Within SevenNet-0 (machine-learned potential), AlIrTh (P-62m, No. 189) is found to have a volume of 20.9 Å³ per atom.